{"formula": "Pb2CGe", "sg": "R3m", "case": "(11-20) surface plane, 6.2 Å film", "xc": "DFT (PBE)", "remark": "doubtful: the cells may differ in a second way, such as a distortion that only some of them made, so their differences needn't come from the stated change", "density of states within about 0.2 eV of the Fermi level [states/eV per atom]": 0.381}
{"formula": "HfZrSi2", "sg": "Pmc21", "case": "(010) surface, 15.7 Å film", "xc": "DFT (PBEsol)", "density of states within about 0.2 eV of the Fermi level [states/eV per atom]": 0.570}
{"formula": "WGe2", "sg": "I4/mmm", "case": "(100) surface plane, 8.3 Å film", "xc": "rVV10", "density of states within about 0.2 eV of the Fermi level [states/eV per atom]": 0.520}
{"formula": "In2Bi", "sg": "P63/mmc", "xc": "PW91", "density of states within about 0.2 eV of the Fermi level [states/eV per atom]": 0.438}
{"formula": "LiFeP", "sg": "P4/nmm", "case": "(100) surface plane, 5.5 Å film", "xc": "r2SCAN+rVV10", "remark": "doubtful", "density of states within about 0.2 eV of the Fermi level [states/eV per atom]": 0.707}
{"formula": "B2 ScAg", "sg": "Pm-3m", "case": "(110) surface, 9.7 Å film", "xc": "DFT (PBEsol)", "density of states within about 0.2 eV of the Fermi level [states/eV per atom]": 1.094}
{"formula": "TiCoNi2Si2", "sg": "Pmc21", "case": "(010) surface plane, 13.7 Å film", "xc": "DFT-LDA", "density of states within about 0.2 eV of the Fermi level [states/eV per atom]": 0.833}
{"formula": "MnSe", "case": "(001) slab, about 8 Å thick, with Fe for the outermost Mn", "xc": "DFT (PBEsol)", "density of states within about 0.2 eV of the Fermi level [states/eV per atom]": 1.799, "spin polarisation near the Fermi level [%]": -54.81, "largest spin moment on one atom [μB]": 3.776}
{"formula": "CuCoAl2", "sg": "P4/mmm", "case": "(110) surface plane, 8.0 Å film", "xc": "DFT-LDA", "density of states within about 0.2 eV of the Fermi level [states/eV per atom]": 0.534}
{"formula": "HfGe2", "case": "(001) slab, about 9 Å thick", "xc": "DFT (PBEsol)", "density of states within about 0.2 eV of the Fermi level [states/eV per atom]": 0.352}
{"formula": "HfZr2N3", "sg": "P-3m1", "case": "(10-10) surface plane, 5.5 Å film", "xc": "vdW-DF-cx", "density of states within about 0.2 eV of the Fermi level [states/eV per atom]": 0.477}
{"formula": "MoPt", "case": "(100) film, about 11 Å thick ({0001} on the underlying hexagonal axes), with Re for the outermost Mo", "xc": "DFT (PBE)", "density of states within about 0.2 eV of the Fermi level [states/eV per atom]": 0.813}
{"formula": "CdFeCl4", "sg": "C2/m", "xc": "rev-vdW-DF2", "density of states within about 0.2 eV of the Fermi level [states/eV per atom]": 0.656, "spin polarisation near the Fermi level [%]": -100, "largest spin moment on one atom [μB]": 3.506}
{"formula": "face-centered cubic Ti", "case": "(110) surface plane, 8.6 Å film", "xc": "DFT (PBE)", "density of states within about 0.2 eV of the Fermi level [states/eV per atom]": 1.478}
{"formula": "HfGa2-type TiAl2", "case": "(001) surface plane, 12.1 Å film", "xc": "DFT (PBEsol)", "density of states within about 0.2 eV of the Fermi level [states/eV per atom]": 0.477}
{"formula": "ThSb", "case": "(001) slab, about 13 Å thick, with As for the outermost Sb", "xc": "rev-vdW-DF2", "density of states within about 0.2 eV of the Fermi level [states/eV per atom]": 0.821}